r²SCAN run on Sc2Ir5Ge (Pbam) finished: total magnetic moment per atom = 0.00 μB/atom
HSE06 run on B₂O₅Si (P2₁) finished: energy relative to competing phases = 65 meV per atom
r²SCAN run on intermetallic ZrPdPt₂ (Cmcm) finished: crystal density = 15.03 g/cc, energy relative to competing phases = -20 meV per atom, N(E_F) = 0.14 per eV per atom
r²SCAN run on yttrium tantalum nitride Y₄TaN₅ (I4/m) finished: absolute reflectance anisotropy between polarizations at 555 nm = 0 points
HSE06 run on monoclinic barium bismuthate (C2/m) finished: calculated smallest direct gap = 1.77 eV
PBEsol, with the gap widened to HSE06's run on AlPSe₂Zn₂ (Cmc2₁), carriers: electrons finished: high-frequency dielectric constant with the band gap corrected to the HSE06 value = 6.3, static dielectric constant with the band gap corrected to the HSE06 value = 9.1
HSE06 run on ordered Hf₀.₇₅Zr₀.₂₅O₂ (P1) finished: calculated VBM–CBM gap = 5.78 eV
r²SCAN run on Ta5W2Mo2B2 (Cmmm), (130) surface finished: surface energy σ = 3.58 J m-2
HSE06 run on potassium hexafluoronickelate(IV) (P3̄m1) finished: calculated smallest direct gap = 4.47 eV
an optimally tuned hybrid (PBE-based, with a spin-orbit correction) run on wurtzite ZnO (P63mc) finished: calculated E_g,dir − E_g,fund (OT hybrid functional) = 0.00 eV
HSE06 run on SiO2 (C2/m) finished: calculated VBM–CBM gap = 7.35 eV [measured: SiO2 (phase not stated): band gap = 9.0 eV (indirect)]
r²SCAN run on ordered Sn₀.₃Ge₀.₅Si₀.₂O₂ (P2) finished: formation enthalpy = -2.02 eV atom⁻¹
r2SCAN+rVV10 run on wurtzite cadmium selenide, temperature: 300 finished: κ_L along c at 300 K (r2SCAN-BTE) = 5.58 W m⁻¹ K⁻¹ [measured: thermal conductivity = 6.9 W/(m K) (hexagonal, single crystal, along c)]
r²SCAN run on W3NiB3 (Cmcm) finished: cell volume per atom = 10.3 Å3/atom
r²SCAN run on CoAl(BO3)2 (P2/c) finished: K_0 = 233 GPa
G₀W₀@r2SCAN run on Y2ScCS2 (P63/mmc), start: r²SCAN finished: τ_e at 2 eV (G₀W₀) = 3.5 fs, electron IMFP at 2 eV (G0W0) = 0.7 nm, G0W0 quasiparticle lifetime of holes 2 eV below the Fermi level = 7.1 fs, G0W0 hole inelastic mean free path at 2 eV = 1.4 nm, electron IMFP at 5 eV (G0W0) = 0.5 nm
r2SCAN+U run on lithium nickel hafnium oxide Li₂NiHfO₄ (P2/m) finished: formation enthalpy = -2.56 eV atom⁻¹
r2SCAN+rVV10 run on In4Te7Se3 (Pm) finished: G-modulus = 11 GPa, Young's modulus = 29 GPa
r²SCAN run on O₄SiTlY (Pnma) finished: cell volume per atom = 14.7 Å3/atom
r2SCAN+rVV10 run on niobium aluminum antimonide Nb₅AlSb₂ (I4/mcm), (001) facet finished: surface energy σ = 2.10 J m-2
linear response in r2SCAN run on lithium copper silicide Li₂CuSi₂ (I4₁/amd), spin-orbit: if heavy finished: electron-phonon mass enhancement parameter λ at the r2SCAN level, after any spin-orbit coupling correction = 0.30
PBEsol run on intermetallic Ta₃Os (P4/mmm) finished: total magnetic moment per atom = 0.00 μB/atom
PET-OMAD, anharmonic (SCPH), on a structure that the potential relaxed and DFT didn't run on intermetallic Nb₄MoGaAl₂ (I4/mcm), temperature: 300 finished: lowest static phonon frequency in the supercell at 300 K (SCPH, machine-learned potential) = 51 cm-1, SCPH static frequency of the lowest cell-doubling phonon at 300 K with an MLIP = 51 cm-1, degree of anharmonicity at 300 K with zero-point vibrations included (SCPH, ML potential) = 0.18, vibrational free energy at 300 K from SCPH with a machine-learned potential = -7.0 meV per atom, temperature above which the structure is dynamically stable by SCPH with a machine-learning interatomic potential = 0.0 K, MLIP-based SCPH anharmonicity σ at T = 300 K excluding zero-point fluctuations = 0.18
r2SCAN+U run on iron fluoride Fe₂F₅ (P1̄) (remark: the magnetic order is undecided) finished: largest atom-resolved magnetic moment = 4.07 Bohr magnetons, magnetization = 0.00 T, energy by which FM order is favored over the best competing order = -58 meV per magnetic atom
r2SCAN with the gap of HSE06, with independent particles run on SnGe6Si (I-42m) finished: 365 nm k value of the film = 2.16, thin-film refractive index (n) at λ = 365 nm = 4.21
r²SCAN run on CsHSi₈ (P2₁/m) finished: cell volume per atom = 21.5 Å3/atom
r²SCAN run on intermetallic LiMgGa (Pnma) finished: formation enthalpy = -0.23 eV atom⁻¹
r²SCAN run on Y3InTe6 (R3), (0001) surface finished: surface energy σ = 0.07 J m-2
HSE06 run on Ag₂CuS₄Sb (I4̄2m), temperature: 300 finished: BTE-predicted c-direction phonon thermal conductivity κ_ph at 300 K in HSE06 = 0.96 W m⁻¹ K⁻¹
r²SCAN run on yttrium bismuth vanadium oxide YBiV₂O₈ (I4̄) finished: crystal density = 5.96 g/cc, energy of cohesion = 5.90 eV atom⁻¹
r²SCAN run on tin antimonide Sn₄Sb (I4₁/a), (110) facet finished: ionisation energy = 4.76 eV
r2SCAN with the coupling to phonons run on zirconium niobium carbide ZrNb₂C₃ (P4/nmm), spin-orbit: if heavy finished: linear specific heat coefficient γ_el (r2SCAN, incl. any SOC correction) = 9.11 mJ/(mol K²)